Computed values

MgBe3NOF9 [P3c1] | BSE on r²SCAN | linear dichroism at the N 1s absorption edge 25.69 Mb | BSE depth of the lowest-energy N K-edge XAS peak below the CBM 8.9 eV
ZnAlNOF6 [Pnma] | BSE on r²SCAN | linear dichroism at the N 1s absorption edge 24.73 Mb | BSE depth of the lowest-energy N K-edge XAS peak below the CBM 8.3 eV